Computed values

rev-vdW-DF2 gives the Rh(CH2CHCH2)3* + O* → Rh(CH2CHCH2)2(CH2CHCH)* + OH* step on the (111) surface of Rh (remark: this method puts whole depositions too far uphill) an energy change of the surface reaction, each species adsorbed on its own of -1.54 eV. PBE0-D3(BJ)/SMD//B3LYP-D4 predicts that OH⁻-mediated Si–O bond scission in the SiO2 model cluster Si(OH)2F-OSiH3 in water (4 further explicit waters, etchant at 1 mol/L, associative path) (remark: this method missed its lab check) has a ΔGRC relative to isolated reactants (T = 25 °C) of -36.3 kJ/mol, a Gibbs activation energy ΔG‡ of TS1 measured from the separate reactants (2 H transfers with formation of the Si-O bond, 25 °C) of 26.7 kJ/mol, a G(adduct intermediate) − G(separated reactants) at 25 °C of -18.9 kJ/mol, a free energy of the second transition state (Si–O bond breaking) relative to the isolated reactants at 25 °C of 14.1 kJ/mol and a Gibbs free energy of the product complex relative to the separated reactants at 25 °C of -28.2 kJ/mol. r2SCAN + SOC gives Lu2Au2In (space group P4/mbm) (remark: not checked against measurements; the lattice has imaginary phonons at 295 K in one or more functionals) a ballistic conductance per unit area across the (001) plane of 0.630 ×10¹⁵ S/m², a ballistic conductance per unit area across the (100) plane of 0.269 ×10¹⁵ S/m², a ballistic conductance per unit area across the (110) plane of 0.260 ×10¹⁵ S/m², a ballistic conductance per unit area across the (101) plane of 0.599 ×10¹⁵ S/m², a ballistic conductance per unit area across the (111) plane of 0.573 ×10¹⁵ S/m² and a direction-averaged specific Sharvin conductance of 0.438 ×10¹⁵ S/m². HSE06 predicts that Al on Ga's site next to Li on Ga's site in beta-Ga2O3 (space group C2/m) (charge 0, spin 1, on the Ga site with 4 O at a mean 1.84 Å and the Ga site with 6 O at a mean 2.00 Å, about C1 symmetry, nucleus: Al with 6 O at 1.88 to 1.99 Å, part of the defect, 3.65 Å from the atom with the most spin) (remark: the isotropic part lacks core polarization) has a ²⁷Al isotropic hyperfine coupling constant of -9.75 MHz and a ²⁷Al anisotropic hyperfine constant b (A∥ = a + 2b) of 0.55 MHz. r2SCAN predicts that the C–Zr complex (C(Al)–Zr(Al)) in alpha-Al2O3 (charge +2, atom: Zr with 6 O at 2.03 to 2.07 Å, part of the defect) has a ground-state Bader charge of Zr of 2.66 e. ωB97M-V/C-PCM//B3LYP-D4 predicts that the aqueous cleavage of the Ga-O bond of Ga(OH)F(H2O)-OGa(OH)2(H2O) (a cluster model of Ga2O3) by HF with H3O⁺ (3 further explicit waters, etchant at 1 mol/L, its parts already together, a path on which the metal first binds the new group) (remark: this method missed its lab check; the metal has fewer neighbors than in many solids, so may react far more easily than its film; the metal may hold too few waters; ωB97M-V's barriers on metals are below measured ones; forms with a further bridge, which can be much lower, were left out) has a ΔG‡ at 25 °C (maximum rise in G from the reactants or any prior minimum) of 51.0 kJ/mol and a log10 of the reaction rate per bond in 1/s from the Eyring equation at 25 °C with the preassociated etchant complex at 1 M of 3.9. DD-RSH-CAM predicts that Rh on the Ce site (Rh(Ce)) in fluorite CeO2 (remark: less sure for a partly filled d or f shell; r2SCAN misplaces the host's 4f levels; an unsure finite-size correction) has a (7+/6+) thermodynamic transition level above the valence band edge of 0.95 eV and a (7+/6+) thermodynamic transition level below the conduction band edge of 4.19 eV. optB86b-vdW on r2SCAN geometries gives vacancy-mediated Co diffusion in ZrC (space group Fm-3m) (on C's site, paired with a vacancy of C) a Co magnetic moment at the saddle point of 0 Bohr magnetons. PBEsol predicts that the band of the O-H stretch of OH bonded to two Zr (one mode per cell) at the reacting site after the step O-H* + HfCl4 → O-HfCl3* + HCl on hydroxylated (001) surface of monoclinic ZrO2 with 7.5 bridging OH groups per nm² (1.1 nm² cell) (remark: not checked against measurements; the product may have lower forms) has an integrated IR absorption intensity per cell, polarised along the surface normal of 27 km/mol. BEEF-vdW + harmonic transition-state theory on rescaled rev-vdW-DF2 geometries and vibrations gives inward diffusion of F at the stepped Mo(321) surface (the most weakly bound atom of an adsorbed layer of 10.8 F atoms/nm² (6 per cell), with the others left on the surface, from its most stable site on the surface to that up to 2.15 Å deep) (remark: not checked against measurements; a lower route may have been missed) a rate constant at 200 °C expressed as log₁₀(k/s⁻¹) of -41.3, a rate constant at 300 °C expressed as log₁₀(k/s⁻¹) of -32.0 and a rate constant at 400 °C expressed as log₁₀(k/s⁻¹) of -25.4. harmonic transition-state theory on RPBE//rev-vdW-DF2 predicts that the reaction Al(acac)(CH3)* → Al(acac)* + CH3* on Al/Ru-terminated RuAl(110) (acac: acetylacetonate) has a log10(kf/s⁻¹) at 200 °C of 13.0, a log10(kf/s⁻¹) at 300 °C of 13.1, a log10(kf/s⁻¹) at 400 °C of 13.1 and a 300 °C reverse rate constant per site at unit coverages, log10(k/s⁻¹) of 6.9. DD-PBE0 on HSE06 geometries predicts that Mn on Ga's site next to Sc on Ga's site in wurtzite GaN (space group P63mc) (charge +2, spin 1, about Cs symmetry, nucleus: Ga with 4 N at 1.92 to 2.08 Å, 3.19 Å from the atom with the most spin) (remark: the isotropic part lacks core polarization) has a ⁶⁹Ga isotropic hyperfine coupling of 22.2 MHz and a b(⁶⁹Ga) (axial hf term, A∥ = a + 2b) of 1.90 MHz. r2SCAN+rVV10 gives a superlattice of alternating (110) layers of perovskite SrZrO3 and BaZrO3 (1 and 1 cation planes in turn, stress-free) (remark: not checked against measurements) a relative energy ΔE referenced to 0.5 perovskite SrZrO3 and 0.5 perovskite BaZrO3 of 61.7 meV per formula unit. ωB97M-V//r2SCAN+rVV10 predicts that the reaction Zr* + TMEDA(g) → Zr(TMEDA)* (TMEDA = tetramethylethylenediamine) at a top Zr atom (originally bonded to 6 F; already out on the surface, 6.4 Å from its lattice site) on fluorinated monoclinic ZrO2(-111), with 18.0 F per nm² (in a rebuilt form of the surface, 1.33 nm² cell) (remark: not checked against measurements; the surface has many rebuilt forms, and lower ones may exist; the surface is metastable, as it has a lower form) has a reaction energy of ligand uptake of -2.86 eV. PBEsol on HSE06 geometries gives a Si dangling bond (backed by three Si, a model of the Pb1 centre) with added S (charge 0; spin moment 1 μB; 0.3 Å into the Si from the interface; nearest its centre are Si at 1.0 Å, S at 1.0 Å and Si at 2.2 Å) in a stack of SiO2/Si(001) interface (remark: atoms' shifts narrowly missed their lab check; one small model of the interface) a defect-induced Si 2p BE shift in the initial-state approximation (one atom, 3.5 Å from the defect center) of -0.01 eV, a defect-induced O 1s BE shift in the initial-state approximation (one atom, 3.7 Å from the defect center) of 0.08 eV, an initial-state contribution to the defect-induced O 1s binding-energy shift ΔEB of an individual atom 3.8 Å from the defect center (algebraically lower of 2 distinct shifts at that distance) of -0.12 eV, a defect-induced ΔEB(O 1s) (initial state, one atom 3.8 Å from the defect center, higher of 2 distinct values there) of 0.03 eV, a mean initial-state O 1s core-electron binding energy shift (ΔCEBE) induced by the defect on 2 atoms lying 3.9 Å from its centre, the lower in value of 2 classes at that radius of -0.03 eV and a defect-induced ΔEB(O 1s) (initial state, one atom 3.9 Å from the defect center, higher of 2 distinct values there) of 0.06 eV. LAK on r2SCAN geometries predicts that an O atom (bonded to 3 Ga; 3.19 Å from the defect) at an O vacancy holding one H (charge -1; as H on metal; the missing O was bonded to 3 Ga; nearest metals Ga at 1.6 Å, Ga at 1.7 Å, Ga at 2.2 Å, Zn at 3.3 Å and Ga at 3.5 Å) in amorphous Ga-Zn oxide (Ga:Zn = 2:1) (remark: such values missed their lab check; a learned potential made the glass; metals trap two of the electrons) has a ¹⁷O quadrupolar coupling constant C_Q of 5.13 MHz.